Task: estimate the DFT-HSE06 result for LaSc$_2$NO$_2$ (P$\bar{3}$m1, No. 164).
Answer: density of states within about 0.2 eV of the Fermi energy 0.128 states/eV per atom

Task: estimate the DFT-r2SCAN result for CaPtPdGa$_5$ (Imm2, No. 44).
Answer: density of states within about 0.2 eV of the Fermi energy 0.268 states/eV per atom

Task: estimate the vdW-DF-cx result for IrNi2Sb6 (P-31m).
Answer: density of states within about 0.2 eV of the Fermi energy 0.330 states/eV per atom

Q: What does DFT-PBEsol give for a tetragonal CeCu2Si2(100) slab (I4/mmm) (4.0 Å thick film)?
A: The density of states within about 0.2 eV of the Fermi energy is 3.015 states/eV per atom.

Task: estimate the DFT-PBEsol result for Zr$_3$N (R$\bar{3}$c, No. 167).
Answer: density of states within about 0.2 eV of the Fermi energy 0.815 states/eV per atom, Hill-averaged shear modulus G$_H$ 69.22 GPa, E$_{VRH}$ 178.6 GPa, single-crystal elastic constant C11 231.8 GPa, single-crystal elastic constant C12 95.98 GPa and single-crystal elastic constant C13 96.82 GPa

Q: What does DFT (LDA) give for the (100) surface of Au3Ag2In2 (C2/m) (9.2 Å film)?
A: The density of states within about 0.2 eV of the Fermi energy is 0.304 states/eV per atom.

Task: estimate the rev-vdW-DF2 result for RuIrPd (P3m1).
Answer: density of states within about 0.2 eV of the Fermi energy 1.081 states/eV per atom

Q: What does MS0 give for the (001) surface of SrIr4In6 (I-42m) (10.0 Å film)?
A: The density of states within about 0.2 eV of the Fermi energy is 0.789 states/eV per atom.

Q: What does DFT-HSE06 give for CaIrSn (P-62m)?
A: The density of states within about 0.2 eV of the Fermi energy is 0.328 states/eV per atom.

Task: estimate the DFT-r2SCAN result for Ba$_4$CaAg (110) (P4/mmm, No. 123) (5.8 Å film).
Answer: density of states within about 0.2 eV of the Fermi energy 1.350 states/eV per atom

Task: estimate the DFT-HSE06 result for CaLaPdAu (F$\bar{4}$3m, No. 216).
Answer: density of states within about 0.2 eV of the Fermi energy 0.507 states/eV per atom and average Fermi velocity 6.704 10⁵ m/s

Q: What does HISS give for LaPdGe$_2$ (001) (Cmcm, No. 63) (4.4 Å film)?
A: The density of states within about 0.2 eV of the Fermi energy is 0.563 states/eV per atom.

Q: What does DFT-HSE06 give for Fe$_4$Al$_3$Si (110) (P4/mmm, No. 123) (4.0 Å film)?
A: The density of states within about 0.2 eV of the Fermi energy is 0.234 states/eV per atom and the largest on-site spin moment is 2.951 μ_B.

Task: estimate the DFT-r2SCAN result for In$_2$AuCoSb$_2$ (R$\bar{3}$m, No. 166).
Answer: density of states within about 0.2 eV of the Fermi energy 0.442 states/eV per atom

Task: estimate the PBEsol+SOC result for a (0001) film of CrCo3 (about 8 Å thick, with Ir for the outermost Co).
Answer: density of states within about 0.2 eV of the Fermi energy 1.161 states/eV per atom and highest atom-resolved orbital moment m$_L$ in absolute value 0.011 μ_B

Task: estimate the N12 result for the (010) surface of Zr4Co (Ibam) (6.3 Å film).
Answer: density of states within about 0.2 eV of the Fermi energy 1.571 states/eV per atom